Calculated properties

At the DD-PBE0 on HSE06 geometries level, a C–C defect pair (C_{N}–C_{N}) in wurtzite aluminum nitride (charge +3, spin 1/2, about Cs symmetry, nucleus: N with 4 Al at 1.85 to 1.90 Å, 3.33 Å from the atom with the most spin) shows an a_iso(¹⁴N) of 4.54 MHz, a ¹⁴N anisotropic hyperfine constant b (A∥ = a + 2b) of 1.32 MHz, a ¹⁴N nuclear quadrupole coupling constant of -0.19 MHz and a ∫(ρ↑ − ρ↓) dV over the atom's Voronoi cell of 0.024 electrons. According to r²SCAN on HSE06 geometries, a C–vacancy defect pair (C_{N}–V_{B}) in zinc blende boron nitride (charge -1, spin 1/2, about Cs symmetry, nucleus: N with 3 B at 1.48 to 1.50 Å, 2.76 Å from the atom with the most spin) (remark: in a test radical the isotropic part was over 25% off the all-electron value) has an a_iso(¹⁴N) of -12.2 MHz and a ¹⁴N anisotropic hyperfine constant b (A∥ = a + 2b) of -3.20 MHz. According to DD-PBE0 on HSE06 geometries, a Fe–Zn defect pair (Fe_{Ga}–Zn_{Ga}) in wurtzite gallium nitride [No. 186] (charge -1, spin 5/2, about Cs symmetry, nucleus: N with 2 Ga at 1.91 Å, 1 Fe at 1.92 Å and 1 Zn at 2.03 Å, 1.92 Å from the atom with the most spin) has an a_iso(¹⁴N) of 5.18 MHz, a ¹⁴N anisotropic hyperfine constant b (A∥ = a + 2b) of 0.90 MHz and a ∫(ρ↑ − ρ↓) dV over the atom's Voronoi cell of 0.216 electrons.